Computed values

We ran LDA on 4H-Ag(11-20) (space group P6_3/mmc) (film thickness 7.2 Å) and found that its calculated band gap is 0.0 eV. When bulk Ag (phase not stated) is measured, the band gap is 0 eV (a metal, no gap).
We ran r²SCAN on chalcopyrite AgInSe2 (space group I-42d) and found that its density is 5.630 g/cm³, its mean distance to the nearest neighbour is 2.621 Å, its lattice constant a is 6.148 Å, its lattice constant c is 11.88 Å and its mean distance from Se to its 4 nearest neighbours is 2.633 Å. As measured, it has a density of 5.82 g/cm³ (chalcopyrite, 298 K) and a = 6.102, c = 11.69 Å (chalcopyrite, 298 K).
When the (100) surface of ScZrTi2P2 (space group I4mm) (5.5 Å film) is calculated with HSE06 (remark: doubtful: it includes the strain energy of another functional's geometry), the surface energy is 2.1 J/m2.
When Zn on the Al site in AlC2Zr3 MAX phase (1-in-6 replacement) is calculated with r²SCAN, the substitution energy is 0.8 eV.
We ran SCAN on Br substituting for Te (site 2 of 7) in Ge2Sb4SeTe7 (space group Pm) (1 in 14) (remark: doubtful: it includes the strain energy of another functional's geometry) and found that its substitution energy is -0.1 eV.
We ran r²SCAN on Cd substituting for Al (5-fold site) in La2Pd4InAl3 (space group C222) (1 in 9) and found that its substitution energy is 0.9 eV.
When monoclinic ClFeO2Sr(110) (space group C2/m) (film thickness 10.8 Å) is calculated with r²SCAN (remark: not the ground state), the calculated band gap is 0.9 eV.
When As substituting for Sn (8-fold site) in Y2Sc4Sn3O2 (space group I4/mmm) (1 in 9) is calculated with r²SCAN, the density of states within about 0.4 eV of the Fermi level is 0.521 states/eV per atom.
When hexagonal BaGa(11-20) (space group P6_3/mmc) (film thickness 14.0 Å) is calculated with HSE06, the work function is 2.7 eV.
We ran SCAN+rVV10 on Sn on the Si site (site 2 of 3) in tetragonal ordered Ge0.4Si0.6 (space group I-4m2) (1-in-18 replacement) and found that its calculated widest gap near the Fermi level is 0.627 eV and its calculated gap between filled and empty levels is 0.627 eV.
We ran SCAN+rVV10 on monoclinic F6FeY (space group C2/m) and found that its net magnetic moment is 0.6 μB/atom.
We ran HSE06 on Rh substituting for Al in Ti2AlN (space group P63/mmc) (12.5% Rh) and found that its density of states within about 0.4 eV of the Fermi level is 0.313 states/eV per atom.